Computed values

compound & space group & case & functional & remark & result \\
\hline
SrAuAs & P63/mmc & (11-20) surface, 11.1 Å film & r2SCAN & - & WF 3.79 eV \\
trigonal SrLi$_2$Se$_2$(11$\bar{2}$0) slab & P$\bar{3}$m1, No. 164 & thickness t = 12.9 Å & HSE06 & - & mean NN distance 2.637 Å; film thickness measured between the outermost atomic centers 10.70 Å; shortest nearest-neighbor distance 2.488 Å \\
hexagonal MgCa$_5$ & P$\bar{6}$m2, No. 187 & - & PET-OMAD-S (machine-learned potential) & - & formation enthalpy 0.03 eV atom⁻¹ \\
rhombohedral Sc$_8$Si$_4$TeSe$_3$ & R$\bar{3}$m, No. 166 & - & PET-OMat-S (machine-learned potential) & - & polycrystalline shear modulus in the Voigt-Reuss-Hill approximation 40.53 GPa; Hill Young's modulus E$_H$ 102.2 GPa; elastic stiffness coefficient c$_{11}$ 116.5 GPa; elastic stiffness coefficient c$_{12}$ 41.71 GPa; elastic stiffness coefficient c$_{13}$ 51.61 GPa; elastic stiffness coefficient c$_{33}$ 119.3 GPa \\
tetragonal Co$_2$Rh(100) slab & P4/nmm, No. 129 & thickness t = 10.3 Å & LDA & - & WF 4.55 eV \\
CoNi2Zn & I4/mmm & Pt substituting for Co, 1 in 8 & r2SCAN & - & DOS within ~0.4 eV of E$_F$ 0.720 states/eV per atom; spin polarization near E$_F$ -58.95 %; maximum spin magnetic moment on a single atom 2.038 μB \\
monoclinic Cu$_9$ScMg$_2$ & C2/m, No. 12 & neutral missing Cu atom (V$_{Cu}$) (site 3 of 3), cell size N$_{atoms}$ = 36 & PBEsol & - & DOS within ~0.4 eV of E$_F$ 0.468 states/eV per atom \\
monoclinic SnCdCu$_2$S$_2$Se$_2$ & C2, No. 5 & Pb at the Sn position (Pb$_{Sn}$), on 1 of 4 sublattice sites & MACE-MPA-0 (machine-learned potential) & - & substitutional energy 0.73 eV \\
triclinic NaBH$_3$(010) slab & P$\bar{1}$, No. 2 & thickness t = 12.7 Å & HSE06 & - & computed band gap 4.88 eV \\
monoclinic InB$_2$NSb$_2$ & Cm, No. 8 & - & MACE-MPA-0 (machine-learned potential) & - & volume 18.5 Å^3/atom \\
orthorhombic HgZnAs$_4$ & F222, No. 22 & - & r2SCAN & - & a 4.581 Å; lattice constant b 10.85 Å; density 6.596 g/cm³; mean NN distance 2.508 Å; average distance d$_{avg}$ from Hg to the 4 nearest atoms 2.760 Å \\
tetragonal AuCsH$_3$ & I4/mmm, No. 139 & - & TASK & - & computed max. energy gap near E$_F$ 4.055 eV; computed HOMO-LUMO gap 4.055 eV \\
tetragonal Ga$_4$ZnNi$_3$Y$_2$ & P$\bar{4}$m2, No. 115 & neutral antisite Ni on the Y sublattice (Ni$_{Y}$), 30-atom cell, chemical potentials of the pure elements & SevenNet-l3i5 (machine-learned potential) & - & formation energy 3.31 eV \\
tetragonal Ga$_5$Ti$_2$ & P4/mbm, No. 127 & - & r2SCAN & - & formation enthalpy -0.42 eV atom⁻¹ \\
tetragonal In$_5$Ag & I4/mcm, No. 140 & Pb at the In position (Pb$_{In}$) (9-fold site), on 1 of 20 sublattice sites & r2SCAN & - & a 7.209 Å; unit cell dimension c 11.64 Å; mean distance between the dopant and its 9 nearest neighbours 3.257 Å; change in cell volume per atom 0.678 % \\
orthorhombic CoUGe(010) slab & Pnma, No. 62 & thickness t = 4.3 Å & r2SCAN & doubtful & WF 4.31 eV \\
monoclinic CSi$_7$(100) slab & C2/m, No. 12 & thickness t = 11.2 Å & HSE06 & - & WF 4.51 eV \\
tetragonal PdPt$_4$Co & P4/mmm, No. 123 & - & PBEsol & - & volume 14.2 Å^3/atom \\
cubic Fe$_8$Mn$_3$Si$_5$ & Pm$\bar{3}$m, No. 221 & neutral missing Si atom (V$_{Si}$) (site 3 of 3), 32-atom cell, chemical potentials of the pure elements & HSE06 & doubtful: it includes the strain energy of another functional's geometry & formation energy 0.77 eV \\
orthorhombic K$_4$Ag$_2$SbBi & Amm2, No. 38 & neutral missing K atom (V$_{K}$) (site 2 of 2), 32-atom cell, chemical potentials of the pure elements & PET-OMat-S (machine-learned potential) & - & formation energy 1.04 eV \\
orthorhombic Co$_2$MgO$_3$ & Immm, No. 71 & - & HSE06 & not the ground state & computed band gap 3.22 eV \\
tetragonal TaTiScO$_6$(100) slab & P4$_2$nm, No. 102 & thickness t = 9.4 Å & GAM & - & EA 4.85 eV \\
rhombohedral Li$_2$KAsBr$_6$(11$\bar{2}$0) slab & R$\bar{3}$, No. 148 & thickness t = 10.0 Å & r2SCAN & - & E$_{vac}$ − E$_{VBM}$ 6.87 eV \\
NpS2 & P4/nmm & P substituting for S (8-fold site), 1 in 16 & r2SCAN & - & substitutional energy -1.29 eV \\
trigonal Pd$_2$PtFe$_9$(0001) slab & P$\bar{3}$m1, No. 164 & thickness t = 12.7 Å & PBEsol+DMFT & - & largest persistent d-electron local moment in the paramagnet 2.565 μB; largest instantaneous d-shell magnetic moment 2.789 μB \\
monoclinic NiZr$_2$GeSi & C2/m, No. 12 & - & HSE06 & - & formation enthalpy -0.97 eV atom⁻¹ \\
SnSe & I4/mmm & Br substituting for Se, 1 in 18 & mBEEF & doubtful: it includes the strain energy of another functional's geometry & substitutional energy 0.12 eV \\
triclinic Cu$_4$P$_4$As$_7$N & P1, No. 1 & - & r2SCAN & doubtful: the gap is so narrow that the bands may be crossed or inverted & computed band gap 0.10 eV \\
tetragonal BiInPd$_2$Zr$_2$ & I$\bar{4}$2d, No. 122 & - & r2SCAN & - & reciprocal of the direction-averaged inverse hole effective mass 0.565 m0 \\
A15 V$_3$Sb & - & Ge at the Sb position (Ge$_{Sb}$), on 1 of 8 sublattice sites & PBEsol+DMFT & - & largest persistent d-electron local moment in the paramagnet 0.200 μB; largest instantaneous d-shell magnetic moment 1.912 μB \\
tetragonal YCaSe$_2$F & P4/nmm, No. 129 & neutral missing Se atom (V$_{Se}$) (next to 1 Y), 30-atom cell, chemical potentials of the pure elements & SevenNet-0 (machine-learned potential) & - & formation energy 1.79 eV \\
tetragonal Au$_3$NbZr$_4$ & P4/mmm, No. 123 & Pd at the Au position (Pd$_{Au}$) (8-fold site), on 1 of 12 sublattice sites & r²SCAN-L & doubtful: it includes the strain energy of another functional's geometry & substitutional energy -0.16 eV \\